Simulation summary

With r²SCAN, we obtain for H_i defect in amorphous In-Ga-Zn oxide, cation ratio In:Ga:Zn = 4:2:3 (168-atom sample no. 4, Fermi level at the conduction band minimum, against ½H2) (remark: a learned potential made the glass; not checked against measurements) a minimum formation energy among the sites for charge +1 of -1.60 eV and a lowest formation energy over sites at charge -1, considering only hydride configurations at -1 of 0.74 eV.
With HSE06, we obtain for H_i defect in amorphous In-Ga-Zn oxide, cation ratio In:Ga:Zn = 10:1:1 (177-atom sample no. 2, Fermi level at the conduction band minimum, against ½H2) (remark: a learned potential made the glass; not checked against measurements; includes a lasting rearrangement of the glass) an energy of formation at the most favourable site as a hydroxyl group with two neighbouring trapped electrons (charge -1) of 0.79 eV.
Calculations on an O vacancy in amorphous Ga-Zn oxide (Ga:Zn = 1:1) (162-atom sample no. 3, Fermi level at the conduction band minimum, against ½O2) with HSE06 (relaxed in HSE06) (remark: a learned potential made the glass; not checked against measurements) yield a minimum formation energy among the sites for charge +2 of 3.25 eV and a minimum formation energy among the sites for charge 0 of 2.84 eV.
Calculations on interstitial H in amorphous In-Ga oxide (In:Ga = 1:2) (180-atom sample no. 8, Fermi level at the conduction band minimum, against ½H2) with HSE06 (remark: a learned potential made the glass; not checked against measurements) yield a minimum formation energy among the sites for charge +1 of -1.04 eV and a lowest formation energy over sites at charge -1, considering only hydride configurations at -1 of 0.77 eV.
With HSE06 (relaxed in HSE06), we obtain for H_i defect in amorphous In-Ga-Zn oxide, cation ratio In:Ga:Zn = 4:1:1 (174-atom sample no. 1, Fermi level at the conduction band minimum, against ½H2) (remark: a learned potential made the glass; not checked against measurements; includes a lasting rearrangement of the glass) an energy of formation at the most favourable site as a hydroxyl group with two neighbouring trapped electrons (charge -1) of 0.23 eV.
With r²SCAN, we obtain for O vacancy in amorphous In–Ga–O with a cation ratio In:Ga of 1:1 (180-atom sample no. 1, Fermi level at the conduction band minimum, against ½O2) (remark: a learned potential made the glass; not checked against measurements) a minimum formation energy among the sites for charge 0 of 2.59 eV.
With HISS, we obtain for an O vacancy in amorphous Ga-Zn oxide (Ga:Zn = 2:1) (168-atom sample no. 7, Fermi level at the conduction band minimum, against ½O2) (remark: a learned potential made the glass; not checked against measurements) a minimum formation energy among the sites for charge 0 of 3.22 eV.
Calculations on O-vacancy defect in low-density a-InGaZnO₄ (4.75 g cm⁻³) (168-atom sample no. 7, Fermi level at the conduction band minimum, against ½O2) with HSE06 (remark: a learned potential made the glass; not checked against measurements) yield a minimum formation energy among the sites for charge +2 of 2.80 eV and a minimum formation energy among the sites for charge 0 of 2.45 eV.